DFT results

Compound & Space group & System & Theory & Remark & Mean electron effective mass [m_e] \\
\hline
trigonal Cs$_3$Rb$_3$TeSe$_5$ & P31m & 1 + 1 superlattice & LDA & - & 0.18 \\
Ag2AlGaS4 & I-4 & 1 + 1 superlattice & SCAN & - & 0.21 \\
tetragonal ordered Sn$_{0.5}$Si$_{0.5}$O$_2$ & I$\bar{4}$m2 & - & PBEsol & - & 0.31 \\
rhombohedral ordered Cd$_{0.75}$Mg$_{0.25}$Se$_{0.5}$S$_{0.5}$ & R3m & 2 + 2 superlattice & r²SCAN+D4 & - & 0.15 \\
tetragonal Ba$_2$OTe & P4/nmm & - & PBEsol & - & 0.36 \\
Cs2BiSbTe4 & Pm & 2 + 2 superlattice & PBEsol+D3(BJ) & - & 0.14 \\
orthorhombic ordered Zn$_{0.5}$Cd$_{0.5}$As$_2$ & F222 & 1 + 1 superlattice & LDA & doubtful & 0.08 \\
rhombohedral Y$_2$CS & R3m & - & r2SCAN & - & 0.29 \\
rhombohedral CuAgAl$_2$O$_4$ & R$\bar{3}$m & 2 + 2 superlattice & PBEsol & - & 1.05 \\
In2H2SeS & P1 & 1 + 1 superlattice & rev-vdW-DF2 & - & 0.27 \\
tetragonal Ba$_4$CuAuAs$_2$ & P4/nmm & 2 + 2 superlattice & AM05 & doubtful & 0.13 \\
hexagonal bismuth indate & P6$_3$/mmc & - & mBJ & - & 0.51 \\
trigonal gadolinium indate & P$\bar{3}$m1 & 2 + 2 superlattice & PBEsol+SOC & - & 0.31 \\
orthorhombic ordered ZnTe$_{0.25}$S$_{0.25}$Se$_{0.5}$ & P222$_1$ & 2 + 2 superlattice & PBEsol & - & 0.11 \\
tetragonal tin(IV) sulfide & I$\bar{4}$2d & - & TASK & - & 0.69 \\
trigonal Y$_2$H$_2$ClI$_3$ & P3m1 & - & HSE06+D3 & - & 0.89 \\
rhombohedral NaLiPbGeBr$_3$Cl$_3$ & R3 & 1 + 1 superlattice & PBEsol & doubtful & 0.84 \\
cubic NaSrSb & F$\bar{4}$3m & - & vdW-DF & - & 0.19 \\
CsScTe2 & R-3m & - & r²SCAN+D3(BJ) & - & 0.56 \\
monoclinic Li$_3$AgH$_4$S$_4$ & P2 & - & rSCAN & - & 0.46 \\
AgScS2 & I-42d & - & r2SCAN & - & 0.92 \\
rhombohedral ordered KTa$_{0.5}$Nb$_{0.5}$O$_3$ & R3m & 1 + 1 superlattice & PBEsol & - & 0.50 \\
orthorhombic ordered CsAuTe$_{0.5}$Se$_{0.5}$ & Amm2 & 1 + 1 superlattice & r2SCAN & - & 0.42 \\
monoclinic AgAlGaS$_3$Br & Pm & 2 + 2 superlattice & AM05 & - & 0.26 \\
α-cristobalite GeO2 & P41212 & - & r2SCAN & - & 0.44 \\
tetragonal strontium molybdate(VI) & - & - & MS-PBEl & - & 2.54 \\
orthorhombic indium orthoniobate & Cmcm & - & LAK & - & 0.74 \\
Cu2AlGaO4 & P-6m2 & 2 + 2 superlattice & PBEsol & - & 0.65 \\
tetragonal ordered Mg$_{0.5}$Cd$_{0.5}$S & I$\bar{4}$2d & - & SOGGA & - & 0.21 \\
SnGeO4 & I-4m2 & - & PBEsol & - & 0.23 \\
tetragonal Li$_2$Nb$_2$FeRuPb$_2$ & P$\bar{4}$m2 & 2 + 2 superlattice & BEEF-vdW & doubtful & 0.45 \\
monoclinic ordered CuCNSe$_{0.5}$S$_{0.5}$ & Pc & 2 + 2 superlattice & r2SCAN & doubtful & 1.40 \\